BSb, Ge substituting for B in a sheet, 1 in 16 by DFT-PBE -> net spin moment of the cell 0.969 μB, largest spin moment on one atom 0.057 μB
A-type Y2O3, neutral H interstitial, calculated in a cell of 30 atoms by DFT-PBEsol -> net spin moment of the cell 1 μB, largest spin moment on one atom 0.059 μB
monoclinic LaTaO4 in P21/c, neutral Ta vacancy, 24-atom cell by DFT (LDA) -> net spin moment of the cell 1 μB, largest spin moment on one atom 0.258 μB
HfZr2S5Se in P3m1, Br at the Se position, site fraction 1/4 by DFT-HSE06 (remark: doubtful) -> net spin moment of the cell 0.500 μB, largest spin moment on one atom 0.077 μB